DFT results

SnMg in P-6m2, No. 187 was studied in HSE06 hybrid DFT (remark: doubtful), where its Fermi velocity averaged over the Fermi surface equals 12.45 10⁵ m/s.

Within WC, GaNi2Mo in P4/mmm, No. 123 (cell parameters taken from MoNi2Al) (remark: doubtful) is found to have a Fermi velocity averaged over the Fermi surface of 3.413 10⁵ m/s.

InPt2Mg in P4/mmm, No. 123 was studied in LDA+SOC (remark: doubtful), where its Fermi velocity averaged over the Fermi surface equals 8.930 10⁵ m/s.

Within DFT-LDA, ZnYMgCa in P4mm, No. 99 is found to have a Fermi velocity averaged over the Fermi surface of 2.844 10⁵ m/s.

Within r2SCAN meta-GGA, Al2ZnZr in P4/mmm, No. 123 (cell parameters taken from ZrAuAl2) (remark: doubtful) is found to have a Fermi velocity averaged over the Fermi surface of 8.405 10⁵ m/s.

vulcanite CuTe in Pmmn was studied in DFT-LDA, where its Fermi velocity averaged over the Fermi surface equals 7.730 10⁵ m/s.

Within HSE06 hybrid DFT, ordered HfSi0.5Ge0.5 in Amm2, No. 38 (remark: doubtful) is found to have a Fermi velocity averaged over the Fermi surface of 5.005 10⁵ m/s.

Within r2SCAN meta-GGA, Ni3Hf in Pm-3m, No. 221 (cell parameters taken from HfIr3) is found to have a Fermi velocity averaged over the Fermi surface of 1.986 10⁵ m/s and a largest local spin magnetic moment μ_spin of 0.000 μ_B.

1T-PdSe2 in P-3m1 (at 5 GPa) was studied in DFT (PBEsol) (remark: doubtful), where its Fermi velocity averaged over the Fermi surface equals 5.982 10⁵ m/s.

Within vdW-DF2, L10 NiFe in P4/mmm (+1.5% biaxial strain in the (110) plane) (remark: doubtful) is found to have a Fermi velocity averaged over the Fermi surface of 4.172 10⁵ m/s.

ordered In0.5Ga0.5Te in P4/mmm, No. 123 (at 6 gigapascals) was studied in HSEsol (remark: doubtful), where its Fermi velocity averaged over the Fermi surface equals 8.400 10⁵ m/s.

GaNi2La in R-3m, No. 166 (cell parameters taken from LaNi2Si) was studied in WC, where its Fermi velocity averaged over the Fermi surface equals 4.040 10⁵ m/s.